{"formula": "gallium adatom on aluminum (111)", "xc": "GGA-PBEsol", "remark": "the same calculation in r2SCAN+rVV10 missed its lab check on metal adatoms", "adatom adsorption energy E_ads (gas-phase atom as zero, negative if bound) [eV]": -2.796}